Compound  Symmetry  Case  Functional  Remark  Result
silicon-doped wurtzite AlN (12.5% of the cation sites) with 4.17% compensating cation vacancies  -  zero stress, one Al40Si6N48 special quasirandom structure (SQS)  HSE06  this method missed its lab check  theoretical band gap (counting any defect levels) 4.20 eV
OH-terminated α-cristobalite SiO2(101) bearing 4.9 single Si–OH groups per square nanometer  -  surface O atom (bonded to Si, and to Si of the adsorbate; 0.4 Å below the adsorbate-free surface's top heavy atom) beside the adsorbed product of the step O-SiPh(OMe)2* + H2O → O-SiPh(OH)(OMe)* + MeOH (earlier: SiPh(OMe)3 binds at O-H and loses OMe as MeOH), surface coverage 0.61 nm⁻²  r2SCAN ΔSCF on r2SCAN+rVV10 geometries  its lab check passed, but had no case like this; the product may have lower forms  O 1s binding energy (referenced to the vacuum level of the adsorbate-free surface, calibrated to one measured line) 537.79 eV; O 1s BE shift from the substrate signal -0.18 eV; ΔBE_initial(O 1s) vs. substrate peak -0.06 eV; O 1s final-state shift vs. the substrate line -0.12 eV
(Al_Ga + F) near the a-SiO2/a-InGaZnO4 interface (model 2)  -  within non-crystalline InGaZnO4, 2.3 Å from interface no. 1  HSE06  one site in one model; includes a wider rearrangement of the stack; its depth differs with its charge; this method missed its lab check  +2/+1 trap level above the valence band edge of amorphous InGaZnO4 1.09 eV
pristine Ru(0001)  -  tetrakis(dimethylamido)titanium adsorbed on a full inhibitor layer of acetic acid (bound by AcOH → C2H3O2* + ½ H2; 7.6 per nm²), less one molecule per cell,, cell footprint 1.57 nm², gas pressure set to 10 Pa  transition-state theory on r2SCAN+rVV10  not checked against measurements; with estimated vibrations  common logarithm of the fraction of sites occupied by the intact molecule at equilibrium at 250 °C, disregarding reactions -10.1
monoclinic HfO2  P21/c, No. 14  Ag_i, spin-polarized, total moment 0 μB at charge state +1 and 1 μB at charge state 0  HISS  one charge is never the lowest (negative U)  total mass-weighted distortion ΔQ (+1/0) 2.72 amu^½ Å; largest atom displacement on changing charge state, +1/0 0.15 Å
B2 OsAl  -  DFT-r2SCAN optimised crystal structure  r2SCAN + Boltzmann transport with a constant mean free path  this method missed its lab check  initial slope dρ_H/dB of the ordinary Hall resistivity at 295 K (negative if electron-like) 1.32 ×10⁻¹⁰ m³/C
GaP  -  Co_Ga  r2SCAN  -  Co site-projected magnetic moment inside the PAW augmentation sphere, defect charge -2 1.65 μB
oxygen interstitial (O_i) in amorphous In-Ga oxide with In:Ga = 1:5  -  at a site where it rests at charge 0 as a peroxide ion, with O bonded to Ga at 1.95 Å, Ga at 1.98 Å, and O bonded to Ga at 1.92 Å, In at 2.58 Å, Fermi level at the conduction band minimum, against ½O2  r2SCAN  a learned potential made the glass; not checked against measurements, and a related check on crystals missed; a single hole may be bound too weakly; one site in one model  formation energy in charge state -1 -0.29 eV
Mo(N(CH3)2)4 adsorbed on Si-terminated tetragonal MoSi2(112) precovered with 15.7 Si per nm²  -  slab cell with a surface area of 1.65 nm²  rev-vdW-DF2  the surface itself rearranges; the layer rearranges into a lower form than its reference; an adsorbed state may be short-lived; the search may have missed a lower arrangement of the layer; the layer is metastable  net QTAIM charge on the adsorbate -0.70 e; adsorption-induced work function change -1.38 eV; highest-frequency harmonic mode of the adsorbate 3067 1/cm
zinc-blende Si0.5Ge0.5  -  Co_Si, atomically ordered alloy, global-minimum geometry for each charge state q  HSE06  not checked against measurements  hydrostatic strain-induced shift in formation energy for charge state q = -1 at ΔV/V = -1.5%, with E_F at the valence band maximum 6 meV; hydrostatic strain-induced shift in formation energy for charge state q = -1 at ΔV/V = +1.5%, with E_F at the valence band maximum -10 meV; strain-induced change in formation energy of the defect in charge state -1 with the Fermi level at the valence band maximum, most favourable orientation, (001) biaxial strain of -2% -210 meV; strain-induced change in formation energy of the defect in charge state -1 with the Fermi level at the valence band maximum, most favourable orientation, (001) biaxial strain of +2% -340 meV; change in defect formation energy at -1% strain under uniaxial stress along [110] for charge state -1, most favorable orientation, Fermi level at the VBM -138 meV; change in defect formation energy at +1% strain under uniaxial stress along [110] for charge state -1, most favorable orientation, Fermi level at the VBM -80 meV
one Cr atom on a free-standing pristine WSe2 monolayer with the trigonal prismatic 1H structure  -  adatom at its binding site  r2SCAN+rVV10  this method missed its lab check  out-of-plane distance from the centre plane of the sheet 3.45 Å
neodymium-doped HfO2, monoclinic P21/c polymorph, 12.5% cation-site substitution, 3.12% of O sites vacant as compensation  -  zero stress, one Hf28Nd4O62 special quasirandom structure (SQS)  r2SCAN+rVV10  -  mass per unit volume 9.624 g/cm^3; effective polar phonon frequency 326 1/cm
the reaction C2H2* → 2 CH* on Al/Co-terminated CoAl(110)  -  -  RPBE//rev-vdW-DF2  not checked against measurements  reaction energy E_rxn, non-interacting separate adsorbates 0.26 eV
interstitial C inside the layer in free-standing monolayer 2H-MoTe2  -  -  HSE06  such sites, shapes and spins missed their lab check  net magnetic moment from spin at q = +2 0.0 μB; d_NN(C–Mo), q = +2 1.99 Å; Bader net charge on carbon in charge state +2 -0.97 e; net magnetic moment from spin at q = +1 1 μB; d_NN(C–Mo), q = +1 2.03 Å; Bader net charge on carbon in charge state +1 -0.93 e
L21 Cu2HfAl  -  DFT-r2SCAN optimised crystal structure  HSE06  -  ballistic conductance per unit area across the (001) plane 0.584 ×10¹⁵ S/m²; ballistic conductance per unit area across the (110) plane 0.625 ×10¹⁵ S/m²; ballistic conductance per unit area across the (111) plane 0.667 ×10¹⁵ S/m²
Cl-doped β-Ga2O3 (C2/m, 5.56% of O sites substituted, 3.2×10²¹ cm⁻³)  -  periodic array of neutral dopants, site beside 3 Ga (1 of them tetrahedral), at the undoped r2SCAN lattice, no spin-orbit coupling  HSE06 on r2SCAN geometries  not checked against measurements  rigid-band Fermi level above the CBM of the pristine host at the same electron density 1.933 eV; Fermi-level DOS of the undoped crystal in the rigid-band approximation (RBA) at the same electron density n 3.4e+21 per eV per cm³
underdense amorphous InGaZnO4 of density 5.24 g/cm³  -  O atom (neighbours Ga at 1.83 Å (which has 4 O), Zn at 2.02 Å (4 O), In at 2.08 Å (5 O); 2.63 Å from the defect) at interstitial H (charge -1; as H on metal; nearest metals Ga at 1.5 Å, Ga at 2.8 Å, Zn at 3.0 Å, Ga at 3.1 Å and Zn at 3.7 Å)  r2SCAN  such values missed their lab check; a learned potential made the glass; usually not the lowest form at this charge  electric quadrupole coupling constant C_Q of the O-17 nucleus 4.05 MHz; asymmetry η_Q of the quadrupole coupling tensor 0.72
reaction MoCp(CO)2(NO)* → Mo(CO)2(NO)* + (Cp)* on Mo(110) precovered with 4.6 H per nm²  -  slab cell with a surface area of 1.75 nm²  RPBE//rev-vdW-DF2  DFT didn't follow the whole path; the clean surface's value is doubtful  coverage-induced shift of the transition-state energy from its clean-surface value, both relative to the gas phase 0.24 eV
amorphous multicomponent oxide with In, Ga and Zn cations in a mole ratio of 1:3:2  -  O atom (bonded to 1 In, 1 Ga and 1 Zn; to 1 In, 1 Ga and 2 Zn without the defect; 2.39 Å from the defect) at an O vacancy (charge +2; the missing O was bonded to 2 In, 1 Ga and 1 Zn; nearest metals In at 2.1 Å, Ga at 2.2 Å, Zn at 2.5 Å, Zn at 3.6 Å and In at 3.6 Å)  LAK on r2SCAN geometries  such values missed their lab check; a learned potential made the glass  electric quadrupole coupling constant C_Q of the O-17 nucleus 4.92 MHz
the first transition state in the aqueous cleavage of the Si-H bond of Si(SiH3)(SnH3)(OH)-H (a cluster model of SiGeSn) by HF  -  3 further explicit waters, etchant at 1 mol/L, associative path; at this point: Si-F forms and 2 H transfers  B3LYP-D4/C-PCM  -  Si-H bond distance (bond to the leaving group) 1.481 Å; imaginary frequency (absolute value) 190 1/cm; internuclear distance of the nascent Si–F bond 2.121 Å; entering group–reaction centre–leaving group angle 82 °
clean (10-10) face of InN  -  reaction SiH4(g) → SiH3* + H* (dissociative adsorption; SiH3 goes to the N atom and H to the In atom) at two bonded surface atoms (bare In and bare N), in-plane supercell area 1.61 nm²  transition-state theory on RPBE//r2SCAN+rVV10  r2SCAN+rVV10 missed its lab check on barriers  log10(rate/s⁻¹) per free site from the gas at 1 Torr, 400 °C 0.4; log10(rate/s⁻¹) per free site from the gas at 1 Torr, 550 °C 0.9; log10(rate/s⁻¹) per free site from the gas at 1 Torr, 700 °C 1.3
GeHCl⁺ + F + 2e⁻ channel in electron ionization of gaseous GeHFCl  -  -  B2GP-PLYP-D3(BJ)//ωB97X-D3(BJ)  not checked against measurements  0 K thermochemical threshold energy 13.14 eV
monoclinic Ga2O3  -  N_O, O site with 3 Ga ligands, mean bond length 1.87 Å, net spin moment 1 μB when the charge is +2 and 0 μB when it is +1, metastable geometry at charge +2  HISS  -  total mass-weighted distortion ΔQ (+2/+1) 3.05 amu^½ Å; largest atom displacement on changing charge state, +2/+1 0.22 Å
Ta(C2H5)(CH3)3Cl adspecies on the Al termination of Al3Ta(110)  -  -  rev-vdW-DF2  -  shortest Ta_ads–Ta_surf distance 2.75 Å; nearest surface Al distance from adsorbate Ta 2.82 Å; nearest surface Al distance from adsorbate C 2.11 Å; nearest surface Al distance from adsorbate Cl 2.38 Å; r_max(Ta–C), adsorbate-internal bonds 2.58 Å; C–C bond length in the adsorbate 1.54 Å